{"formula": "InB5P4As2", "sg": "P3m1", "xc": "DFT-PBEsol", "mean atomic volume [Å³ per atom]": 14.2}
{"formula": "Rb2PoCl6", "sg": "I4/m", "xc": "optB86b-vdW", "mean atomic volume [Å³ per atom]": 30.2}
{"formula": "Sc2N", "sg": "P-3m1", "xc": "DFT-HSE06", "mean atomic volume [Å³ per atom]": 16.1}
{"formula": "Pt4AlGa3Ge4", "sg": "P-43m", "case": "+1% uniaxial strain parallel to [001]", "xc": "CHGNet 0.3.0 (machine-learned potential)", "mean atomic volume [Å³ per atom]": 18.2}
{"formula": "AuCu2PSe4", "sg": "I-42m", "xc": "r2SCAN+SOC", "mean atomic volume [Å³ per atom]": 21.6}
{"formula": "Rb2MgCdAs2", "sg": "P-4m2", "xc": "DFT-PBEsol", "mean atomic volume [Å³ per atom]": 28.3}
{"formula": "SnSiGe2", "sg": "P3m1", "case": "at 4.5 GPa", "xc": "GFN1-xTB (tight binding)", "mean atomic volume [Å³ per atom]": 24.1}
{"formula": "Zr2O", "sg": "P-3m1", "xc": "DFT-HSE06", "mean atomic volume [Å³ per atom]": 15.9}
{"formula": "InGaAsP", "sg": "P-4m2", "case": "+1.5% uniaxial strain along [001]", "xc": "DFT-r2SCAN", "mean atomic volume [Å³ per atom]": 24.3}
{"formula": "Pd3Pt5Ag", "sg": "Imm2", "xc": "SevenNet-l3i5 (machine-learned potential)", "mean atomic volume [Å³ per atom]": 15.8}
{"formula": "SrMgIn2", "sg": "Fm-3m", "xc": "DFT-HSE06", "mean atomic volume [Å³ per atom]": 27.7}
{"formula": "O3-type NaCoO2", "xc": "DFT-PBEsol", "mean atomic volume [Å³ per atom]": 9.3}